Calculated properties

At the DFT-LDA level, a neutral arsenic vacancy (site 2 of 6) in InAl7As8 [No. 25] (32-atom cell) (remark: doubtful) shows a calculated widest gap near the Fermi level of 0.452 eV.